Computed values

compound  case  theory  remark  log10 of the equilibrium fractional coverage by the intact molecule, ignoring reactions (250 °C)
a-SiO2 with an OH site density of 4.1 sites/nm²  tricarbonyl(trimethylenemethane)ruthenium adsorbed on a full inhibitor layer of butanoic acid (bound by nPrCOOH + OH* → C4H7O2* + H2O; 3.4 per nm²), less one molecule per cell,, 1.45 nm² cell, gas at 10 Pa  transition-state theory on ωB97M-V//r2SCAN+rVV10  not checked against measurements; one patch of a glass that a learned potential made; the slab has a lower form; with estimated vibrations  -8.1
clean W(110) surface  ZrCl4 adsorbed on a full inhibitor layer of butanethiol (bound by BuSH → C4H9* + S* + ½ H2; 2.7 per nm²), less one molecule per cell,, 1.48 nm² cell, gas at 10 Pa  transition-state theory on r2SCAN+rVV10  not checked against measurements; with estimated vibrations  0.0
a-Si3N4 with 4.3 NH2/nm² and 4.3 NH/nm²  C6H6 adsorbed, 1.16 nm² cell, gas at 10 Pa  transition-state theory on rev-vdW-DF2//r2SCAN+rVV10  not checked against measurements; one patch of a glass that a learned potential made; the slab has a lower form  -7.2
a-Al2O3 with an OH site density of 7.2 sites/nm²  tetrakis(dimethylamido)molybdenum adsorbed on a full inhibitor layer of aniline (bound by aniline + OH* → C6H6N* + H2O; 4.5 per nm²), less one molecule per cell,, 1.11 nm² cell, gas at 10 Pa  transition-state theory on rev-vdW-DF2//r2SCAN+rVV10  not checked against measurements; one patch of a glass that a learned potential made; the slab has a lower form; with estimated vibrations  -9.7
clean Ru(0001) surface  RuO4 adsorbed on a full inhibitor layer of trichloro(propyl)silane (bound by Si(nPr)Cl3 → SiC3H7Cl* + 2 Cl*; 1.3 per nm²), 1.57 nm² cell, gas at 10 Pa  transition-state theory on rev-vdW-DF2//r2SCAN+rVV10  not checked against measurements; with estimated vibrations  0.0
pristine TiN(100)  tricarbonyl(trimethylenemethane)ruthenium adsorbed on a full inhibitor layer of pyridine (bound by pyridine → C5H4N* + ½ H2; 4.5 per nm²), 1.78 nm² cell, gas at 10 Pa  transition-state theory on optB88-vdW//r2SCAN+rVV10  not checked against measurements; its electronic state is in doubt; with estimated vibrations  -9.3
a-HfO2 with an OH site density of 6.7 sites/nm²  bis(ethylcyclopentadienyl)ruthenium adsorbed on a full inhibitor layer of bis(dimethylamino)dimethylsilane (bound by SiMe2(NMe2)2 + H* → SiC4H12N* + C2H7N; 1.7 per nm²), 1.19 nm² cell, gas at 10 Pa  transition-state theory on optB88-vdW//r2SCAN+rVV10  not checked against measurements; one patch of a glass that a learned potential made; with estimated vibrations  -5.5
clean Cu(111) surface  methoxo(methyl)bis(methylcyclopentadienyl)hafnium adsorbed on a full inhibitor layer of 3-hexyne (bound by hexyne → C6H9* + ½ H2; 2.7 per nm²), less one molecule per cell,, 1.48 nm² cell, gas at 10 Pa  transition-state theory on r2SCAN+rVV10  not checked against measurements; with estimated vibrations  -5.9